Relaxed structures from a DFT study of Ga on Si's site next to interstitial Li in SiO2 (P3221)

They can include metastable forms, forms that only their symmetry keeps from distorting, and reference structures, such as a clean host or a free molecule. Many lattices were held, and may come from another functional. Learned potentials proposed many of the starting structures, and made any amorphous part.

A supercell with the defect (1 Ga, 1 Li, 96 O and 47 Si atoms, charge +1, net moment 1 μB), relaxed in HSE06:
145
Lattice="-12.2981 4.2602 0 -2.4596 -12.7805 0 7.3788 4.2602 10.8321" pbc="T T T"
Si -13.471 -6.289 0.002
Li -2.362 -4.144 0.039
Si -6.071 -1.989 0.022
O -4.644 -10.272 0.624
O -7.103 -6.039 0.64
O -2.231 -6.006 0.641
O -12.031 -6.023 0.665
O -9.554 -1.798 0.656
O -4.632 -1.713 0.687
O -7.055 2.526 0.663
O -11.757 2.732 0.738
O -2.184 -11.066 1.147
O -9.56 -6.757 1.142
O -12.05 -2.478 1.11
O -9.476 1.69 1.137
O -4.68 -6.816 1.158
O -2.228 -2.598 1.187
O -7.083 -2.48 1.174
O -4.615 1.77 1.172
Si -3.643 -10.795 1.776
Si -11.001 -6.507 1.805
Si -6.134 -6.549 1.82
Si -1.183 -6.525 1.794
Si -8.539 -2.265 1.817
Si -6.063 2 1.828
Si -3.654 -2.247 1.857
Si -10.825 1.962 1.929
O -1.709 -7.89 2.438
O -4.208 -3.645 2.438
O -11.534 0.627 2.41
O -6.601 0.611 2.437
O -1.691 0.593 2.419
O -11.498 -7.897 2.462
O -6.647 -7.92 2.475
O -9.037 -3.649 2.467
O -3.544 -9.684 2.946
O -1.132 -5.352 2.9
O -10.928 -5.392 2.966
O -6.033 -5.431 2.972
O -3.548 -1.151 3.027
O -8.49 -1.125 2.958
O -6.025 3.095 3.012
O 1.47 -1.174 3.058
Si -2.623 -8.542 3.607
Si -9.988 -4.258 3.617
Si -5.107 -4.284 3.616
Si -0.193 -4.239 3.584
Si -7.531 -0.005 3.603
Si -2.605 0.011 3.62
Si -7.563 -8.532 3.655
Si -9.91 4.293 3.673
O -10.927 -3.105 4.237
O -1.083 -3.065 4.215
O -8.463 1.151 4.24
O -3.531 1.168 4.235
O -8.493 -7.39 4.303
O -3.553 -7.406 4.263
O -6.035 -3.146 4.266
O 1.423 1.138 4.306
O -1.662 -9.151 4.75
O -4.135 -4.898 4.745
O 0.738 -4.868 4.723
O -9.069 -4.88 4.782
O -6.597 -0.631 4.758
O -1.653 -0.584 4.78
O -4.161 3.64 4.813
O -8.976 3.655 4.81
Si -3.611 -6.268 5.408
Si -8.545 -6.248 5.443
Si 1.298 -6.228 5.379
Si -6.095 -2.015 5.413
Si -1.157 -1.979 5.413
Si -8.505 2.242 5.431
Si -3.612 2.256 5.422
Si 1.319 2.278 5.448
O -2.153 -6.02 6.043
O -9.538 -1.641 5.971
O -7.079 -5.995 6.066
O -4.646 -1.783 6.069
O 0.296 -1.761 6.074
O -7.052 2.449 6.081
O -2.156 2.508 6.057
O 2.757 2.538 6.124
O -2.175 -2.509 6.542
O -4.614 -6.742 6.579
O 0.315 -6.719 6.558
O -7.12 -2.501 6.558
O 2.759 -2.503 6.568
O -4.594 1.7 6.577
O 0.302 1.77 6.588
O -7.076 6.061 6.627
Si -8.59 -2.223 7.141
Si -6.071 -6.51 7.212
Si -1.142 -6.506 7.207
Si -3.621 -2.277 7.211
Si 1.308 -2.268 7.223
Si -6.043 1.938 7.228
Si -1.159 2.008 7.22
Si 3.772 2.041 7.277
O 3.056 -7.844 7.685
O -1.647 -7.902 7.836
O -4.134 4.878 7.828
O -4.125 -3.665 7.859
O 0.788 -3.641 7.875
O -6.592 0.57 7.873
O -1.677 0.628 7.863
O 3.269 0.642 7.911
O -6.001 -5.429 8.415
O -1.088 -5.395 8.378
O 3.801 -5.429 8.36
O -3.532 -1.161 8.371
O 1.409 -1.156 8.396
O -5.952 3.05 8.396
O -1.083 3.134 8.373
O 3.844 3.119 8.479
Si 2.245 -8.381 8.974
Si -5.054 -4.272 9.025
Si -0.171 -4.242 9.028
Si -7.543 -0.057 9.01
Si -2.611 -0.009 9.013
Si 2.321 -0.005 9.036
Si -5.022 4.225 8.993
Si -0.118 4.258 8.996
O 1.261 -7.255 9.584
O -1.122 -3.091 9.631
O -1.033 5.415 9.647
O 3.802 -3.181 9.656
O -5.987 -3.133 9.666
O -3.566 1.116 9.658
O 1.408 1.106 9.738
O -6.02 5.269 9.705
O 5.754 4.025 10.126
O -4.134 -4.89 10.203
O 0.735 -4.809 10.24
O -6.632 -0.653 10.196
O 3.306 -0.653 10.185
O -1.678 -0.603 10.186
O -4.061 3.637 10.15
O 0.803 3.626 10.157
Si 1.267 -6.215 10.822
Si 3.69 -2.106 10.826
Si -1.178 -1.996 10.815
Si -3.61 2.24 10.809
Ga 6.188 2.465 10.772
Si -1.094 6.522 10.804
